crystal & symmetry & system & method & remark & isotropic hyperfine coupling constant of ⁶⁷Zn [MHz] & axial hyperfine parameter b(⁶⁷Zn) (where A∥ = a + 2b) [MHz] \\
\hline
InGaZnO4 & P2/m & W on In's site, Ga and Zn ordered in rows, charge +2, spin 1/2, on the In site with 6 O at a mean 2.19 Å, about Ci symmetry, nucleus: Zn with 4 O at 1.96 to 2.06 Å, 3.58 Å from the atom with the most spin, mean of 2 alike & PBEsol on HSE06 geometries & sensitive to the k-mesh; the isotropic part lacks core polarization & 2.51 & 0.28 \\
wurtzite zinc oxide & P6$_{3}$mc, #186 & Zn-site Na next to O-site S, charge 0, spin 1/2, about C3v symmetry, nucleus: Zn with 4 O at 1.94 to 2.01 Å, 5.04 Å from the atom with the most spin, mean of 3 alike & DD-PBE0 on HSE06 geometries & this charge is never the stable one; the isotropic part lacks core polarization & -2.69 & 0.40 \\